First-principles data

DFT (r2SCAN) predicts that a Zn atom (bonded to 4 O; 3.15 Å from the defect) at interstitial H (charge +1; as a hydroxyl; nearest metals In at 2.7 Å, Zn at 2.8 Å, In at 2.8 Å, In at 3.1 Å and In at 3.1 Å) in amorphous InGaZnO4 generated with a cooling rate of 270 K/ps (remark: not checked against measurements; a learned potential made the glass; includes a lasting rearrangement of the glass; without the cell's charged background, about 0.2 eV higher per unit of positive charge; with the core hole its sign may differ) has an initial-state Zn 1s binding-energy shift (relative to its element's mean in the defect-free film) of 0.14 eV and an initial-state Zn 1s binding-energy shift (relative to the same atom without the defect) of -0.21 eV.